DFT results

formula, symmetry, case, method, ionization energy [eV], experimental value
Na3InBi2(21-1), No. 14, -, r2SCAN+rVV10, 3.4, -
SiO2, I-42d, (100) surface, r2SCAN, 8.7, SiO2 (amorphous): ionisation energy = 9.4 eV
HfTiO4, Cmmm, (010) surface, r2SCAN, 7.3, -
Sr2Zn3As2O2(105), No. 139, -, r2SCAN, 3.6, -